Calculations on SiI adsorbed on Ni/Si-terminated NiSi(010) (axes b < a < c) with rev-vdW-DF2 yield a shortest bond from adsorbate Si to surface Ni of 2.29 Å, a shortest bond from adsorbate Si to surface Si of 2.41 Å and a Si-I bond length within the adsorbate of 2.48 Å.
Calculations on the H2PO4⁻-assisted Si–O hydrolysis step in the aqueous etching of SiO2 (modeled by the Si(OH)2F-OSi(OH)3 cluster) (3 extra explicit H2O, [etchant] = 1 M, associative pathway) with ωB97M-V/C-PCM//B3LYP-D4 (remark: this method missed its lab check; in ωB97M-V/SMD it lies below a neighboring minimum, so is no barrier from that side) yield a Gibbs energy of the second transition state relative to the separated reactants (2 H transfers, 25 °C) of 18.0 kJ/mol and a Gibbs energy of the fourth transition state relative to the separated reactants (Si-O breaks, 25 °C) of 28.3 kJ/mol.
Calculations on the reaction SiCl2(g) + Cl* → SiCl3* (insertion in a surface bond) at a surface Si atom that is rebonded to a step on Si(001)-(2×1):Cl with rebonded SB steps (4.73 nm² supercell) with HSE06-D3(BJ)//r2SCAN+rVV10 (remark: not checked against measurements) yield an activation barrier (from the adsorbed state) of 0.73 eV, a transition-state energy (relative to the separated reactants) of -0.17 eV, a reverse barrier of 1.98 eV and an overall barrier (largest rise from any state to a later one) of 0.73 eV.
With PBE0-D3(BJ)/SMD//B3LYP-D4 with no outer waters, we obtain for the aqueous conversion of [CeF(OH)(H2O)5]⁺ (distorted capped trigonal prismatic, doublet) to [CeF(OH)(H2O)3]⁺ (trigonal bipyramidal, doublet) (H₂O(l) used to balance the equation) (remark: not checked against measurements) a standard Gibbs energy change at 25 °C of -13.7 kJ/mol.
With PBEsol, we obtain for wurtzite AlN doped with Zn on 6.25% of cation sites and charge-compensated by vacancies on 2.08% of the N sites (fully relaxed, one Al45Zn3N47 SQS, lowest unconstrained polarization switching pathway found for 48 f.u.) (remark: not checked against measurements) a switching barrier of 81.4 meV per formula unit.
Calculations on an O atom (bonded to 3 Ga at 1.85 to 1.98 Å) (the higher in coupling of 2 such) in Ga2O3 in the amorphous phase (undefected host, quenched structure no. 4) with LAK on r2SCAN geometries (remark: such values missed their lab check; a learned potential made the glass) yield a quadrupole coupling C_Q of ¹⁷O of 6.41 MHz.
Calculations on BH3 on clean Ir(111) (associative (non-dissociative) adsorption at 0.98 nm⁻²) with rev-vdW-DF2 (remark: the same calculation in r2SCAN+rVV10 missed its lab check; counts from the monomer, though the vapour can be largely dimers; at best metastable, as a reacted form is lower in r2SCAN+rVV10) yield an adsorption energy (negative if bound) of -2.62 eV.
Calculations on the Σ17 (410)[001] symmetric tilt grain boundary in rutile SnO2 with r²SCAN (remark: from thin grains and few k-points, so it can be tenths of an eV off; the two grains' band edges are offset, which narrows the gap; a lower structure may exist; may depend on the cell's size) yield a highest occupied level relative to the bulk valence band maximum of 0.16 eV and a lowest empty level relative to the bulk conduction band minimum of 0.05 eV.
With PBE0-D3(BJ)/SMD//B3LYP-D4, we obtain for the aqueous-phase hydrolysis of the Si-O linkage by H3O⁺ in the Si(OSiH3)2Cl-OSiH3 cluster representing SiO2 (3 extra explicit H2O, [etchant] = 1 M, associative pathway) (remark: this method missed its lab check; a lower path may exist; probably too high, as the hydronium must stay beside the bond) a Gibbs energy barrier at 25 °C (largest rise from the reactants or any minimum reached first) of 118.5 kJ/mol and a log10 of the Eyring rate per bond in s⁻¹ (25 °C, 1 mol/L of etchant) of -8.0.
Calculations on the unimolecular decomposition of the free RuI2 cation to I + RuI⁺ with ωB97M-V//ωB97X-D3(BJ) (remark: not checked against measurements; includes a large, rough spin-orbit shift; a ground state's spin is unsure) yield a dissociation energy at 0 K of 1.38 eV.
Calculations on a Zn atom (neighbours O at 1.89, 1.95 and 1.99 Å; nearest metal Zn at 2.89 Å; 2.05 Å from the defect) at an O vacancy holding one H (charge 0; as H on metal; the missing O was bonded to 1 In, 1 Ga and 1 Zn; nearest metals In at 1.9 Å, Zn at 2.0 Å, Ga at 2.3 Å, In at 2.8 Å and In at 3.5 Å) in InGaZnO4 in the amorphous phase with r²SCAN (remark: not checked against measurements; a learned potential made the glass; it may ionize in a larger cell; the isotropic part lacks core polarization; this form is never the stable one in HSE06) yield an isotropic ⁶⁷Zn hyperfine coupling of 143 MHz, a principal ⁶⁷Zn hyperfine value (smallest in size) of 135 MHz, a principal ⁶⁷Zn hyperfine value (middle in size) of 140 MHz and a principal ⁶⁷Zn hyperfine value (largest in size) of 153 MHz.
With r2SCAN+rVV10, we obtain for the reaction O-H* + AlMe2(OiPr) → O-AlMe2* + iPrOH (AlMe2(OiPr) = isopropoxodimethylaluminium) on non-crystalline Al2O3 with 7.2 surface OH groups per square nanometer (surface cell area 1.11 nm²) (remark: an unconfirmed saddle; one patch of a glass that a learned potential made; the slab has a lower form) a H-O distance at the transition state (a bond that the reaction forms) of 1.18 Å, a Al-O distance at the transition state (a bond that the reaction forms) of 1.83 Å, a O-H distance at the transition state (a bond that the reaction breaks) of 1.25 Å, a Al-O distance at the transition state (a bond that the reaction breaks) of 1.82 Å and a lower bound on the transition state's imaginary frequency of 278 cm-1.